Computed values

## one Sb adatom at the A step of Hf(0001), the step with a square microfacet
r2SCAN+rVV10 results
remark: not checked against measurements; the program warned about an electronic state; the slab's magnetism may be an artefact
adsorption energy at the step foot, relative to the free atom (negative = bound): -5.249 eV